Calculated properties

Formula & Space group & Case & Theory & Total spin moment m$_s$ of the cell [μB] & Maximum spin magnetic moment on a single atom [μB] \\
\hline
Pb3TiO5 & P21 & Ag substituting for Pb (site 2 of 3), 8.33% Ag & rMS-RPBEl & 1 & 0.437 \\
SrPbHf$_2$O$_6$ & Amm2, #38 & Nb incorporated on the Hf sublattice (NbHf), 1 of 6 replaced & GGA-PBEsol & 1 & 0.375 \\